Computed values

TiSi2 (titanium silicide) (space group Fddd, No. 70), point defect Co_i by optB86b-vdW on r2SCAN geometries (remark: not checked against measurements) → solution energy (against bulk Co) 0.60 eV
Cu (space group Fm-3m, No. 225), N trapped at a vacancy, N neighboring 5 Cu, incl. vacancy formation, μ_N from NH3 with H2 as product by RPBE on rescaled r2SCAN geometries (remark: not checked against measurements) → solution energy (without zero-point energy) 3.83 eV, solution energy (with zero-point energy from r2SCAN) 3.41 eV
Ti2AlN (titanium aluminum nitride) (space group P63/mmc, No. 194), H trapped at a vacancy of Ti, H adjacent to 1 Al and 2 Ti, including the cost of creating the Ti vacancy, relative to gas-phase H2 and pure titanium by RPBE on rescaled r2SCAN geometries (remark: not checked against measurements) → solution energy (without zero-point energy) 3.10 eV, solution energy (with zero-point energy from r2SCAN) 3.19 eV
NiAl intermetallic (space group Pm-3m, No. 221), H trapped at a vacancy of Ni, H neighboring 1 Ni, incl. Ni vacancy formation, μ_H from H2(g), μ_Ni from pure Ni by PBEsol on rescaled r2SCAN geometries (remark: not checked against measurements) → solution energy (without zero-point energy) 1.34 eV, solution energy (with zero-point energy from r2SCAN) 1.40 eV
amorphous organosilicate dielectric (SiCOH) with a CH2 bridge fraction of 0.25 (model composition Si32C16O48H32), one NH3 molecule, most favorable site in one cell, center to nearest glass atom 2.43 Å before insertion, shortest contact after insertion 2.31 Å for H–O by PBE0-D3(BJ) on r2SCAN+rVV10 geometries (remark: not checked against measurements; the glass is a bond-switching model) → solution energy (from the free gas, negative if bound) -0.50 eV
amorphous SiBCN with 8% H (modelled as Si28B24N54C8H10), one HF molecule, at one cell's lowest site, centred 1.91 Å from the nearest atom of the undisturbed glass, closest contact H to N 1.51 Å by rev-vdW-DF2 on r2SCAN+rVV10 geometries (remark: not checked against measurements; the glass is a bond-switching model; for the intact gas, which may also react with the glass) → solution energy (from the free gas, negative if bound) -0.70 eV
NbB2 (niobium boride) (space group P6/mmm, No. 191), point defect Ru_i by PBEsol on r2SCAN geometries (remark: not checked against measurements; it pushes an atom of B off its site) → solution energy (against bulk Ru) 6.89 eV
Ti2N (titanium nitride) (space group P42/mnm, No. 136), point defect Sn_N, chemical-potential range limited by precipitation of the pure elements or by vacancies forming spontaneously, without other compounds as competing phases by optB86b-vdW on r2SCAN geometries (remark: not checked against measurements) → solution energy (Ti-rich, Sn from bulk Sn) 5.26 eV, solution energy (N-rich, Sn from bulk Sn) 9.61 eV
hydrogenated amorphous silicon carbonitride (SiCN:H) with 21% H (modelled as Si46N32C26H28), one Ar atom, at one cell's lowest site, centred 2.52 Å from the nearest atom of the undisturbed glass, closest contact Ar to H 2.58 Å by r2SCAN+rVV10 (remark: not checked against measurements; the glass is a bond-switching model) → solution energy (from the free gas, negative if bound) -0.18 eV, zero-point correction to the solution energy 0.01 eV
Ga_i in amorphous Si4O5N2, in charge state +2, E_F = (E_VBM + E_CBM)/2, averaged over the most favourable site per cell by DD-PBE0 on r2SCAN geometries (remark: not checked against measurements; a learned potential made the glass; charge or spin leaves the guest in some cells) → solution energy (against a free Ga atom) -0.22 eV
Ni2Si (nickel silicide) (space group Pnma, No. 62), F trapped at a vacancy of Si, F coordinated by 10 Ni, vacancy formation energy included, F from HF releasing H2, removed Si referenced to elemental Si by PBEsol on rescaled r2SCAN geometries (remark: not checked against measurements) → solution energy (without zero-point energy) 4.30 eV, solution energy (with zero-point energy from r2SCAN) 4.21 eV
hydrogenated amorphous silicon carbide (SiC:H) with 42% H (modelled as Si40C44H60), one HF molecule, at one cell's lowest site, centred 2.38 Å from the nearest atom of the undisturbed glass, closest contact H to C 1.79 Å by PBE0-D3(BJ) on r2SCAN+rVV10 geometries (remark: not checked against measurements; the glass is a bond-switching model) → solution energy (from the free gas, negative if bound) -0.42 eV
Sb dissolved interstitially in amorphous silicon nitride SiN:H with 20% H, in charge state +2, E_F = (E_VBM + E_CBM)/2, averaged over the most favourable site per cell by HSE06 on r2SCAN geometries (remark: not checked against measurements; the glass is a bond-switching model; the guest binds to a flaw of the glass in some cells) → solution energy (against a free Sb atom) 1.23 eV
Ti (space group P63/mmc, No. 194), point defect Co_Ti by optB86b-vdW on r2SCAN geometries (remark: not checked against measurements) → solution energy (against bulk Co) 0.23 eV
Sn_i in amorphous Ta4N5, seeded in the largest open-volume sites and relaxed, site-averaged by RPBE on r2SCAN geometries (remark: not checked against measurements; a learned potential made the glass; the glass settled further at some sites) → solution energy (against bulk Sn) 2.09 eV
Ru2Al3 intermetallic (space group I4/mmm, No. 139), point defect F_i, F incorporated from HF with loss of H2, at its preferred site coordinated to 3 Al and 1 Ru by RPBE on rescaled r2SCAN geometries (remark: not checked against measurements) → solution energy (without zero-point energy) 2.80 eV, solution energy (with zero-point energy from r2SCAN) 2.75 eV